With PBEsol+DMFT, we obtain for ZrV2C2 (R-3m, No. 166) a maximum long-time d-shell magnetic moment in the paramagnetic phase of 0.106 Bohr magnetons, a max. d-shell μ_inst of 1.752 Bohr magnetons and a m*/m_band of 1.188.